Calculated properties

crystal; symmetry; case; theory; remark; result
4-atom Re cluster on the β-Si3N4(10-10) surface terminated by 4.5 NH2 and 4.5 NH per nm²; -; unreacted with the surface; rev-vdW-DF2; "the same calculation in r2SCAN+rVV10 missed its lab check; may include a change of the surface itself; rests on an intact structure that is metastable against reacting with the surface"; energy of the heaped or upright form less the flat-lying form -0.66 eV
La/V co-substituted Pca2₁ Hf0.5Zr0.5O2 (La on 9.38% of cation sites, V on 9.38% of cation sites); -; stress-free, one Hf13Zr13La3V3O64 SQS, monodomain, 1 = long axis, 3 = polarization direction with fluorite as the nonpolar reference; DFT-r2SCAN; "not checked against measurements; the polar phase is strongly distorted; uncertain, as one strain is very soft"; "piezoelectric constant d31 -174.7 pm/V; piezoelectric constant d32 -25.9 pm/V; piezoelectric constant d15 -199.1 pm/V; piezoelectric constant d24 43.9 pm/V"
thermal ALD of Ru on Ru(10-11) from Ru(PhEt)(chd), then N2H4; -; doses: 10 Pa for 2 s then 100 Pa for 10 s, with 5 s purges, PhEt: ethylbenzene, chd: 1,3-cyclohexadiene; a mean-field microkinetic model on optB88-vdW//rev-vdW-DF2 (worse than guessing on published processes); "this model missed its lab check; the model has no sink for the precursor's carbon, so any that stays limits growth; self-limited growth, with solid C favoured"; net Ru growth per cycle (400 °C) 1.1 atoms/nm²
reaction Cu(P(CH3)3)Cp(g) + 1/2 O2(g) + NH3(g) → Cu(s) + CpH(g) + P(CH3)3(g) + 1/2 N2(g) + H2O(g); -; -; rev-vdW-DF2; this method missed its lab check, putting depositions too far uphill; "electronic reaction energy -1.94 eV; reaction free energy with each gas at 1 bar (200 °C) -2.66 eV; reaction free energy with each gas at 1 bar (300 °C) -2.78 eV; reaction free energy with each gas at 1 bar (400 °C) -2.91 eV"
hydroxylated α-cristobalite SiO2(101) (single silanols, 4.9 OH/nm²); -; "band of the C-C stretch of CH3 bonded to C (mixed with the rock of CH3 bonded to C; the lower in wavenumber of 2 such; 3 modes per cell) at the reacting site after the step O-H* + Hf(OEt)4 → O-Hf(OEt)3* + EtOH, A_cell = 1.6 nm²"; rev-vdW-DF2; "not checked against measurements; the product may have lower forms"; infrared intensity (per cell, field normal to the surface) 13 km/mol
wurtzite AlN; P63mc; Si dopant on an Al site complexed with a N vacancy defect, charge -1, spin 1/2, about Cs symmetry, nucleus: N with 1 Si at 1.87 Å and 3 Al at 1.90 to 1.93 Å, 4.13 Å from the atom with the most spin, mean of 2 alike; DD-PBE0 on HSE06 geometries; -; "isotropic ¹⁴N hyperfine coupling a 8.76 MHz; axial ¹⁴N hyperfine coupling b (A∥ = a + 2b) 0.79 MHz; quadrupole coupling eQVzz/h of ¹⁴N 1.00 MHz; net spin on the atom (in its Voronoi cell) 0.018 electrons"
2H-MoS2; P63/mmc; Ga dopant on a Mo site; DD-RSH-CAM; "a lower state may be missing; this method missed its lab check"; transition level below conduction band (-1/-2) 0.47 eV
third transition state in the aqueous cleavage of the Si-N bond of Si(NHSiH3)(OH)2-NHSiH3 (a cluster model of silicon nitride) by F⁻ with NH4⁺; -; "3 further explicit waters, etchant at 1 mol/L, its parts already together, associative path; at this point: Si-N breaks"; B3LYP-D4/C-PCM; -; "Si-N distance (bond to the leaving group) 2.463 Å; magnitude of the imaginary frequency 155 cm-1"
single Cl atom inserted into amorphous Ru72B28; -; averaged over cells; r2SCAN on a learned potential's geometries; "a learned potential made the glass; too high, as those sites weren't relaxed in DFT"; median energy of its other sites above the most stable 2.48 eV
Ti on free-standing pristine 1L 1H-WSe2 under +4% biaxial strain (tensile); -; -; RPBE on r2SCAN+rVV10 geometries; "the same calculation in r2SCAN+rVV10 missed its lab check; at its deepest site the atom has taken the place of one W, which it pushed off"; binding energy (at its deepest site, against the free atom, positive if bound) 3.20 eV
SiO2 on Si0.5Ge0.5(001) coherently strained to Si; -; Si dangling bond (backed by two Si and one Ge, a centre of the Pb family) near the interface, 0.9 Å into the Si0.5Ge0.5 from interface 1, total charge 0, reaction: Si-H → bare Si + H on a nearby anion; DFT-r2SCAN; "one path at one site in one model; only H's modes are counted; the same calculation in HSE06 missed its lab check"; "zero-point correction to the forward barrier (with hydrogen) -0.070 eV; zero-point correction to the forward barrier (with deuterium) -0.050 eV; zero-point correction to the reverse barrier (with hydrogen) -0.144 eV; zero-point correction to the reverse barrier (with deuterium) -0.102 eV; zero-point correction to the reaction energy (with hydrogen) 0.074 eV; zero-point correction to the reaction energy (with deuterium) 0.052 eV"
amorphous oxide of In and Zn in the atomic ratio 1:2; -; "In atom (bonded to 4 O; to 5 O without the defect; 2.33 Å from the defect) at an O vacancy (charge +2; the missing O was bonded to 2 In and 2 Zn; nearest metals In at 2.2 Å, Zn at 2.2 Å, In at 2.3 Å, Zn at 2.8 Å and Zn at 3.4 Å)"; DFT-r2SCAN; "not checked against measurements; a learned potential made the glass; without the cell's charged background, about 0.2 eV higher per unit of positive charge; with the core hole its sign may differ"; "initial-state In 1s binding-energy shift (relative to its element's mean in the defect-free film) 0.60 eV; initial-state In 1s binding-energy shift (relative to the same atom without the defect) 0.35 eV"
monoclinic HfO2; P21/c; P on O's site, threefold O site, charge +1, P relaxed off the site, like an interstitial beside a vacancy, no free-carrier scattering, 1e20 defects/cm³, 300 K, relaxation-time approximation; r2SCAN + T-matrix and Boltzmann transport; "this method missed its lab check on dopants that give free carriers; the defect's scattering is probably a little low; the host's anharmonic force constants fit less well than usual"; "phonon frequency (below which 50% of the heat is carried) 2.1 THz; phonon mean free path (below which 50% of the heat is carried) 36 nm"
aqueous cleavage of the Si-O bond of Si(OH)2F-OH by F⁻ with NH4⁺; -; microsolvated by 3 additional H2O, c(preassociated etchant) = 1 mol/L, associative path; LC-ωPBE-D3(BJ)/SMD//B3LYP-D4; this method missed its lab check; "Gibbs energy barrier at 25 °C (largest rise from the reactants or any minimum reached first) 56.3 kJ/mol; log10 of the Eyring rate per bond in s⁻¹ (25 °C, 1 mol/L of preassociated etchant) 2.9"
MgO; Fm-3m; B on Mg's site next to Ti on Mg's site, in its lowest form at each charge; DD-r2SCAN; not checked against measurements; "transition level above valence band (+3/+2) 3.80 eV; pressure coefficient of the transition level's height above the valence band (+3/+2) -5 meV/GPa; pressure coefficient of the transition level's depth below the conduction band (+3/+2) 69 meV/GPa"
MgSiO3 glass; -; reaction Mg-O + NH3 → Mg-NH2 + H-O of one molecule with one Mg-O bond, site: one bond selected for low TS energy, length: 1.91 Å, attacked Mg neighbours: 5 O, leaving O neighbours: 1 Si + 2 Mg, angles to the bond at O: 88°, 170°; r2SCAN+rVV10; "a learned potential made the glass; other bonds change too; the attacked bond doesn't fully break"; "zero-point correction to the transition-state energy (relative to the free gas and the empty glass) 0.05 eV; zero-point correction to the reaction energy (from the free gas and the empty glass) 0.09 eV"